DFT results

Q: What does ωB97M-V//ωB97X-D3(BJ) give for the dipolar dissociation (DD) channel e⁻ + PH(OH) → [OH]⁻ + [PH]⁺ + e⁻ (gas phase) (remark: not checked against measurements)?
A: The E$_{th}$ (thermochemical, 0 K) is 12.12 eV.